r²SCAN run on am-InGaZnO4, O atom (bonded to 2 In, 1 Ga and 1 Zn; 3.34 Å from the defect) at interstitial H (charge +1; as a hydroxyl; nearest metals Zn at 2.5 Å, Zn at 2.5 Å, In at 2.6 Å, In at 2.8 Å and In at 3.1 Å) (remark: such values missed their lab check; a learned potential made the glass; includes a lasting rearrangement of the glass) finished: quadrupole coupling C_Q of ¹⁷O = 1.82 MHz, field-gradient asymmetry η = 0.45
r²SCAN run on amorphous In-Ga-Zn oxide (In:Ga:Zn = 1:3:2), O atom (bonded to 1 In and 2 Ga; 3.81 Å from the defect) at an O vacancy holding one H (charge +1; as H on metal; the missing O was bonded to 1 In, 1 Ga and 1 Zn; nearest metals Zn at 1.8 Å, In at 2.2 Å, Ga at 2.7 Å, Zn at 3.3 Å and Zn at 3.7 Å) (remark: such values missed their lab check; a learned potential made the glass) finished: quadrupole coupling C_Q of ¹⁷O = 6.04 MHz, field-gradient asymmetry η = 0.63
LAK on r²SCAN geometries run on amorphous In-Ga-Zn oxide (In:Ga:Zn = 2:1:2), O atom (bonded to 2 In and 2 Ga at 1.89 to 2.27 Å), defect-free, quenched sample 4 (remark: such values missed their lab check; a learned potential made the glass) finished: quadrupole coupling C_Q of ¹⁷O = -2.49 MHz
r²SCAN run on amorphous In-Ga-Zn oxide (In:Ga:Zn = 5:1:6), O atom (bonded to 1 In and 3 Zn; 4.00 Å from the defect) at interstitial H (charge -1; as a hydroxyl; nearest metals In at 2.5 Å, In at 2.6 Å, Zn at 2.6 Å, Zn at 2.7 Å and In at 2.9 Å) (remark: such values missed their lab check; a learned potential made the glass; it may ionize in a larger cell; metals trap two of the electrons, and in HSE06 such forms are almost never as stable as charge +1; includes a lasting rearrangement of the glass) finished: quadrupole coupling C_Q of ¹⁷O = -2.50 MHz, field-gradient asymmetry η = 0.45
r²SCAN run on a-In–Ga–Zn–O with cation ratio In:Ga:Zn = 1:2:1, O atom (bonded to 1 In and 2 Ga; 3.18 Å from the defect) at an O vacancy holding one H (charge -1; as H on metal; the missing O was bonded to 3 Ga; nearest metals Ga at 1.4 Å, Zn at 2.0 Å, Ga at 2.3 Å, Zn at 3.0 Å and Ga at 3.2 Å) (remark: such values missed their lab check; a learned potential made the glass; metals trap two of the electrons, and in HSE06 such forms are almost never as stable as charge +1) finished: quadrupole coupling C_Q of ¹⁷O = 3.50 MHz, field-gradient asymmetry η = 0.70
r²SCAN run on a-In–Ga–Zn–O with cation ratio In:Ga:Zn = 3:1:2, O atom (bonded to 2 In and 2 Zn; 3.04 Å from the defect) at an O vacancy holding two H (charge +2; as one H on metal and a hydroxyl; the missing O was bonded to 1 In, 1 Ga and 2 Zn; nearest metals Zn at 1.7 Å, Ga at 2.0 Å, Zn at 2.1 Å, In at 3.0 Å and Ga at 3.4 Å) (remark: such values missed their lab check; a learned potential made the glass; includes a lasting rearrangement of the glass) finished: quadrupole coupling C_Q of ¹⁷O = -1.36 MHz, field-gradient asymmetry η = 0.70
r²SCAN run on am-Ga2O3, O atom (bonded to 3 Ga; 3.16 Å from the defect) at an O vacancy (charge 0; the missing O was bonded to 2 Ga; nearest metals Ga at 1.3 Å, Ga at 1.6 Å, Ga at 3.0 Å, Ga at 3.5 Å and Ga at 3.7 Å) (remark: such values missed their lab check; a learned potential made the glass; includes a lasting rearrangement of the glass) finished: quadrupole coupling C_Q of ¹⁷O = 5.24 MHz, field-gradient asymmetry η = 0.65
LAK on r²SCAN geometries run on amorphous In-Ga-Zn oxide (In:Ga:Zn = 1:3:6), O atom (bonded to 3 Zn; 3.23 Å from the defect) at an O vacancy (charge 0; the missing O was bonded to 2 Ga and 2 Zn; nearest metals Ga at 1.4 Å, Ga at 1.6 Å, Zn at 2.1 Å, Zn at 2.5 Å and Zn at 3.3 Å) (remark: such values missed their lab check; a learned potential made the glass) finished: quadrupole coupling C_Q of ¹⁷O = 4.09 MHz
LAK on r²SCAN geometries run on a-In–Ga–Zn–O with cation ratio In:Ga:Zn = 10:1:1, O atom (bonded to 2 In, 1 Ga and 1 Zn; 3.52 Å from the defect) at an O vacancy (charge +2; the missing O was bonded to 2 In, 1 Ga and 1 Zn; nearest metals Zn at 1.9 Å, In at 2.3 Å, In at 2.5 Å, Ga at 2.5 Å and Ga at 3.6 Å) (remark: such values missed their lab check; a learned potential made the glass) finished: quadrupole coupling C_Q of ¹⁷O = 2.64 MHz
r²SCAN run on a-In–Ga–Zn–O with cation ratio In:Ga:Zn = 4:2:3, O atom (bonded to 2 In and 2 Zn; 3.59 Å from the defect) at an O vacancy holding two H (charge +2; as one H on metal and a hydroxyl; the missing O was bonded to 3 In; nearest metals In at 2.1 Å, In at 2.5 Å, Zn at 2.8 Å, In at 2.9 Å and Zn at 3.4 Å) (remark: such values missed their lab check; a learned potential made the glass) finished: quadrupole coupling C_Q of ¹⁷O = 2.13 MHz, field-gradient asymmetry η = 0.63
r²SCAN run on a-In–Ga–Zn–O with cation ratio In:Ga:Zn = 1:1:2, O atom (bonded to 1 Ga and 3 Zn at 1.90 to 2.08 Å), sample 2, generated by quenching, no defect introduced (remark: such values missed their lab check; a learned potential made the glass) finished: quadrupole coupling C_Q of ¹⁷O = -1.37 MHz, field-gradient asymmetry η = 0.85
r²SCAN run on amorphous In-Zn-O with In:Zn = 1:2, O atom (bonded to 2 In and 1 Zn; 3.61 Å from the defect) at an O vacancy holding one H (charge -1; as H on metal; the missing O was bonded to 4 In; nearest metals In at 1.9 Å, In at 2.2 Å, In at 2.3 Å, In at 2.7 Å and Zn at 2.9 Å) (remark: such values missed their lab check; a learned potential made the glass; it may ionize in a larger cell; metals trap two of the electrons, and in HSE06 such forms are almost never as stable as charge +1; the sign means little, as η is near 1) finished: quadrupole coupling C_Q of ¹⁷O = 4.65 MHz, field-gradient asymmetry η = 0.96